CdAl4As4S (space group R3m, No. 160) by DFT-r2SCAN → hole mass (harmonic mean over directions) 0.327 m_e
BaPO3 (space group R3m, No. 160) by DFT-PBEsol (remark: doubtful) → hole mass (harmonic mean over directions) 5.787 m_e
RbOsF6 (space group R-3m, No. 166) by MGGAC (remark: doubtful) → hole mass (harmonic mean over directions) 6.941 m_e
Cu2MgSiSeSTe2 (space group Cm) by HSE12+SOC → hole mass (harmonic mean over directions) 0.365 m_e, shear modulus (Hill average) 24.62 GPa, Young's modulus (Hill average) 64.40 GPa, highest zone-centre vibration of the computed cell 457.8 cm⁻¹, energy of mixing from Cu2MgSiSe2Te2 and Cu2MgSiS2Te2 in the Fmm2 structure -0.787 meV/atom, Poisson's ratio (Hill average) 0.308
CdSiF6 (space group Fm-3m, No. 225) by DFT (LDA) (remark: doubtful) → hole mass (harmonic mean over directions) 3.617 m_e
ordered ZnS0.8Se0.2 (space group I-4, No. 82) by DFT-PBEsol → hole mass (harmonic mean over directions) 0.330 m_e, shear modulus (Hill average) 33.45 GPa, Young's modulus (Hill average) 87.50 GPa, elastic constant C11 112.6 GPa, elastic constant C12 52.87 GPa
Pb3Zn2Te5 (space group I-4m2, No. 119) by r2SCAN+rVV10 → hole mass (harmonic mean over directions) 0.398 m_e
Pb3ZnSTeSe2 (space group Amm2, No. 38) by DFT-PBEsol (remark: doubtful: it relaxed to a cell whose proportions differ from the given one's by over 8%) → hole mass (harmonic mean over directions) 0.218 m_e, highest zone-centre vibration of the computed cell 222.4 cm⁻¹, energy of mixing from Pb3ZnSTe3 and Pb3ZnSSe3 in the Amm2 structure 29.11 meV/atom
GaBP2 (space group R3m, No. 160) by r2SCAN+D4 → hole mass (harmonic mean over directions) 0.260 m_e
Sr3S2Se (space group P-3m1) by DFT-PBEsol → hole mass (harmonic mean over directions) 0.504 m_e, shear modulus (Hill average) 32.61 GPa, Young's modulus (Hill average) 80.47 GPa, elastic constant C11 91.25 GPa, elastic constant C12 25.73 GPa
Cs3TaS2Se2 (space group Fmm2, No. 42) by EV93 (remark: doubtful) → hole mass (harmonic mean over directions) 2.434 m_e
Ag2HgSiSTe3 (space group Cm, No. 8) by TM → hole mass (harmonic mean over directions) 0.230 m_e
SrSnBr6 (space group Fm-3m, No. 225) by DFT (LDA) (remark: doubtful) → hole mass (harmonic mean over directions) 1.459 m_e
Ge4Se3S (space group Cm) by optB88-vdW → hole mass (harmonic mean over directions) 0.836 m_e
FrK3Br4 (space group Cmmm, No. 65) by r2SCAN+SOC (remark: doubtful) → hole mass (harmonic mean over directions) 1.369 m_e
As2TlO4F (space group C2/m, No. 12) by DFT-r2SCAN (remark: doubtful: it relaxed to a cell whose proportions differ from the given one's by over 8%) → hole mass (harmonic mean over directions) 0.914 m_e
Ba4SbBiO (space group I4mm, No. 107) by DFT-r2SCAN → hole mass (harmonic mean over directions) 0.280 m_e
RbAg2AuS2 (space group C2/m) by MVS → hole mass (harmonic mean over directions) 0.597 m_e
LiScSn2O6 (space group R3, No. 146) by DFT-r2SCAN (remark: doubtful) → hole mass (harmonic mean over directions) 3.653 m_e
Y3Sc2GaN6 (space group P4/mmm, No. 123) by DFT-r2SCAN → hole mass (harmonic mean over directions) 0.356 m_e
Ba2AlTaO6 (space group Fm-3m, No. 225) by DFT-PBEsol (remark: doubtful) → hole mass (harmonic mean over directions) 1.180 m_e
Ti4Pt4SnSi3 (space group P-43m, No. 215) by LAK → hole mass (harmonic mean over directions) 0.672 m_e
Rb2Pb2STe2 (space group C2/m) by DFT-r2SCAN → hole mass (harmonic mean over directions) 0.541 m_e, highest zone-centre vibration of the computed cell 203.8 cm⁻¹
CsBaBr3 (space group R-3c, No. 167) by DFT-PBEsol (remark: doubtful) → hole mass (harmonic mean over directions) 1.253 m_e